1. amorphous In-Ga oxide (In:Ga = 3:1), In atom (bonded to 6 O; 3.64 Å from the defect) at an O vacancy (charge +2; the missing O was bonded to 3 In and 1 Ga; nearest metals In at 2.1 Å, In at 2.2 Å, In at 2.6 Å, Ga at 2.6 Å and In at 3.6 Å): r2SCAN meta-GGA (remark: such values missed their lab check, which had only other elements; a learned potential made the glass) ¹¹⁵In C_Q 136 MHz, quadrupolar asymmetry parameter η_Q 0.59
2. amorphous InGaZnO4 with a surface OH density of 6.9 nm⁻², band of the symmetric C-H stretch of CH3 bonded to Al (one mode per cell) at the reacting site before the step O-AlMe(OiPr)* + H2O → O-Al(OH)(OiPr)* + CH4 (earlier: AlMe2(OiPr) monomer binds at O-H and loses Me as CH4), 1.2 nm² supercell: r2SCAN+rVV10 (remark: such values missed their lab check in r2SCAN+rVV10; one small patch, and a learned potential made the glass) harm. freq. 3003 cm-1, anharmonic wavenumber estimated from a Morse potential 2875 cm-1, harmonic frequency with H replaced by D 2157 cm-1